Within DFT-PBEsol, Ru2CoMnO6 (space group R3) ((1,1) superlattice) (remark: not the ground state) is found to have a D(E) averaged from about 0.4 eV below to about 0.4 eV above EF of 0.811 states/eV per atom, a spin polarization ratio near the Fermi energy of -5.33 % and a largest on-site spin moment of 2.768 Bohr magnetons. Within RPBE, Li4Cu2GeSb (space group P-4m2) (1 + 1 superlattice) is found to have a D(E) averaged from about 0.4 eV below to about 0.4 eV above EF of 0.201 states/eV per atom. Within DFT-PBEsol, YGe2 (space group P6/mmm) is found to have a D(E) averaged from about 0.4 eV below to about 0.4 eV above EF of 0.457 states/eV per atom. ordered Zr0.5Ti0.5Si0.5Ge0.5 (space group Pm) was studied in revTPSS, where its D(E) averaged from about 0.4 eV below to about 0.4 eV above EF equals 0.380 states/eV per atom. Within DFT-r2SCAN, SrCaFe2O4 (space group P4/mmm) (2 + 2 superlattice) is found to have a D(E) averaged from about 0.4 eV below to about 0.4 eV above EF of 0.332 states/eV per atom, a spin polarization ratio near the Fermi energy of -65.70 % and a largest on-site spin moment of 3.268 Bohr magnetons. Within DFT-PBE, ordered Zr0.5Ti0.5NbSi2 (space group Pmmm) ((1,1) superlattice) is found to have a D(E) averaged from about 0.4 eV below to about 0.4 eV above EF of 0.505 states/eV per atom. Within SCAN, AlTi2Sb (space group Pmmm) is found to have a D(E) averaged from about 0.4 eV below to about 0.4 eV above EF of 0.685 states/eV per atom. ordered Sn0.5Si0.25Ge0.25 (space group P2/c) ((2,2) superlattice) was studied in DFT-r2SCAN, where its D(E) averaged from about 0.4 eV below to about 0.4 eV above EF equals 0.165 states/eV per atom. Within DFT-PBE, NiCoSi4 (space group P4/nmm) ((2,2) superlattice) is found to have a D(E) averaged from about 0.4 eV below to about 0.4 eV above EF of 0.213 states/eV per atom. Within r2SCAN+rVV10, NbWS2Te2 (space group P3m1) (remark: doubtful) is found to have a D(E) averaged from about 0.4 eV below to about 0.4 eV above EF of 0.432 states/eV per atom. Within DFT-PBEsol, ordered Hf0.5Zr1.5CN (space group Cmmm) ((1,1) superlattice) is found to have a D(E) averaged from about 0.4 eV below to about 0.4 eV above EF of 0.249 states/eV per atom. Within optB86b-vdW, Co6FeMn (space group Pmm2) ((1,1) superlattice) (remark: doubtful) is found to have a D(E) averaged from about 0.4 eV below to about 0.4 eV above EF of 1.357 states/eV per atom, a spin polarization ratio near the Fermi energy of -20.31 % and a largest on-site spin moment of 2.343 Bohr magnetons. CoNiGeSi (space group Pmn21) (2 + 2 superlattice) was studied in DFT-PBEsol, where its D(E) averaged from about 0.4 eV below to about 0.4 eV above EF equals 0.445 states/eV per atom. Within DFT-r2SCAN, In2B2N2SbAs (space group R3m) (1 + 1 superlattice) is found to have a D(E) averaged from about 0.4 eV below to about 0.4 eV above EF of 0.069 states/eV per atom. tin antimonide (space group P6/mmm) ((4,4) superlattice) was studied in DFT-PBEsol, where its D(E) averaged from about 0.4 eV below to about 0.4 eV above EF equals 0.529 states/eV per atom. Within rVV10, In3AsSb2 (space group P3m1) is found to have a D(E) averaged from about 0.4 eV below to about 0.4 eV above EF of 0.065 states/eV per atom. ordered Zr0.5Ti0.5 (space group P-6m2) ((3,3) superlattice) was studied in DFT-PBE, where its D(E) averaged from about 0.4 eV below to about 0.4 eV above EF equals 1.195 states/eV per atom. Within RPBE, PtVNi (space group P4/nmm) ((1,1) superlattice) is found to have a D(E) averaged from about 0.4 eV below to about 0.4 eV above EF of 1.069 states/eV per atom, a spin polarization ratio near the Fermi energy of 31.96 % and a largest on-site spin moment of 0.570 Bohr magnetons. Within DFT-PBEsol, Hf2PtGa (space group Pmmm) is found to have a D(E) averaged from about 0.4 eV below to about 0.4 eV above EF of 0.826 states/eV per atom. Within TPSS, VNbSc2Si4 (space group Pm) ((1,1) superlattice) is found to have a D(E) averaged from about 0.4 eV below to about 0.4 eV above EF of 0.437 states/eV per atom. W3Ta (space group R-3m) was studied in DFT-PBE, where its D(E) averaged from about 0.4 eV below to about 0.4 eV above EF equals 0.411 states/eV per atom. Within DFT-PBE, NbSc (space group P-3m1) ((4,4) superlattice) is found to have a D(E) averaged from about 0.4 eV below to about 0.4 eV above EF of 1.527 states/eV per atom. AuTi (space group P-3m1) ((4,4) superlattice) was studied in DFT (LDA), where its D(E) averaged from about 0.4 eV below to about 0.4 eV above EF equals 0.891 states/eV per atom. Zn4MgHf (space group F-43m) ((1,1) superlattice) was studied in DFT-PBE (remark: doubtful), where its D(E) averaged from about 0.4 eV below to about 0.4 eV above EF equals 0.578 states/eV per atom.